Simulation summary

Calculations on Y2CoAl8 in P4/mmm with r2SCAN, from the Fermi surface yield an average plasma frequency of 4.50 eV.